1. Ti3Ru (space group Fm-3m): r2SCAN lattice parameter a 6.314 Å
2. Mg6ZnAl (space group C2/m), Ga substituting for Zn, 1 in 4: r2SCAN lattice parameter a 6.105 Å, b 6.104 Å, unit-cell parameter c 9.224 Å, average distance from the impurity site to the 12 nearest atoms 2.988 Å, relative variation of the volume per atom 0.265 %
3. orthorhombic RbTe (space group Pbam, #55), Rb-site Ca, 1 in 16: r2SCAN lattice parameter a 5.966 Å, b 11.15 Å, unit-cell parameter c 4.818 Å, average distance from the impurity site to the 11 nearest atoms 3.761 Å, relative variation of the volume per atom -0.705 %
4. 2H-AgAlO2, Al-site Pd, 1 in 8: r2SCAN lattice parameter a 2.912 Å, unit-cell parameter c 12.30 Å, average distance from the impurity site to the 6 nearest atoms 2.061 Å, relative variation of the volume per atom 2.618 %
5. Sn2GeSi2 (space group C2/m), As substituting for Ge, 1 in 6: PBEsol lattice parameter a 7.214 Å, b 4.164 Å, unit-cell parameter c 17.45 Å, average distance from the impurity site to the 4 nearest atoms 2.593 Å, relative variation of the volume per atom 0.066 %
6. monoclinic CoNi3Al4 (space group C2/m, #12), Co-site Cu, 1 in 4: PBEsol lattice parameter a 5.704 Å, b 11.45 Å, unit-cell parameter c 2.869 Å, average distance from the impurity site to the 8 nearest atoms 2.499 Å, relative variation of the volume per atom 0.728 %
7. triclinic Ga8Te3S5 (space group P1, #1): rVV10 lattice parameter a 3.864 Å, b 6.673 Å, unit-cell parameter c 16.59 Å
8. monoclinic Ge4SSe3 (space group P2_1/m, #11): rVV10 lattice parameter a 8.963 Å, b 3.895 Å, unit-cell parameter c 11.18 Å, ρ 4.763 g/cc, ⟨d_NN⟩ 2.568 Å, β (conventional cell) 90.40 °
9. tetragonal Zr5Zn (space group P4/mmm, #123): r2SCAN lattice parameter a 3.236 Å, unit-cell parameter c 12.49 Å, ρ 6.617 g/cc, ⟨d_NN⟩ 3.048 Å, minimum atomic pair distance r_min 2.908 Å
10. TiFeIrIn (space group F-43m), Pt substituting for Ir, 1 in 8: PBEsol lattice parameter a 6.155 Å, average distance from the impurity site to the 8 nearest atoms 2.687 Å, relative variation of the volume per atom 0.508 %
11. tetragonal Ti2Ta2NbRu5 (space group P4/mmm, #123), Ru-site Ag (13-fold site), 1 in 20: r2SCAN lattice parameter a 3.073 Å, unit-cell parameter c 16.30 Å, relative variation of the volume per atom 0.555 %
12. tetragonal CaRh4P3 (space group P4/mmm, #123): r2SCAN lattice parameter a 3.961 Å, unit-cell parameter c 7.630 Å